Calculated properties

TiW3 in Fm-3m, #225 was studied in PBEsol + spin-orbit coupling, where its ωp equals 7.3 eV, its root-mean-square Fermi velocity equals 0.62 ×10⁶ m/s, its electronic density of states N(EF) for both spin directions equals 0.82 per eV per atom, its electron–phonon coupling constant λ equals 0.34, its electron–phonon transport coupling constant λtr equals 0.36 and its phonon energy ħω where cumulative λtr(ω) reaches λtr/2 equals 20 meV.